Formula  Space group  Theory  Remark  Hole effective mass (harmonic mean over directions) [m_0]
trigonal KInMo2O8  #164  r2SCAN  doubtful  2.865